Computed values

Formula  Symmetry  Method  Result
orthorhombic C<sub>8</sub>H<sub>4</sub>F<sub>3</sub>NO<sub>3</sub>  No. 62  r2SCAN+rVV10  formation energy -0.49 eV/atom
monoclinic O<sub>12</sub>Pu<sub>3</sub>Rb<sub>2</sub>Ru  No. 3  r2SCAN shifted to the HSE06 gap  refractive index at long wavelengths 2.35; electronic permittivity 5.51; refractive index at 589 nm 2.64; birefringence at long wavelengths 0.137; birefringence at 589 nm 0.324; onset of direct absorption at 1 per μm 1.91 eV